CdCu2GeS3Se in Cm, monoclinic; r2SCAN meta-GGA; electron effective mass 0.11 mₑ
GeInTe3 in P-31m, trigonal; SCAN+rVV10; electron effective mass 0.15 mₑ